C15 PuIr<sub>2</sub> by r²SCAN -> average atomic basin volume of plutonium from Bader analysis 18.1 Å^3, average atomic basin volume of iridium from Bader analysis 18.0 Å^3
BaCa2ZnF8 (P-1) by HSE -> theoretical minimum vertical gap between the valence and conduction bands 7.68 eV, theoretical E<sub>g</sub> (with SOC) 7.45 eV
monoclinic NaAlGe<sub>2</sub>O<sub>6</sub> (#15) by HSE -> theoretical minimum vertical gap between the valence and conduction bands 5.52 eV, theoretical E<sub>g</sub> (with SOC) 5.49 eV
rhombohedral Mo<sub>3</sub>S<sub>4</sub> (#148) by r²SCAN -> shear modulus 29.2 GPa, Young's modulus E 77.0 GPa, ν 0.32, crystallographic density D<sub>x</sub> 5.11 g cm⁻³, bulk modulus under hydrostatic loading 70.6 GPa, A<sub>U</sub> 0.85; vs experiment: density = 5.2 g/cm³ (X-ray density from lattice parameters)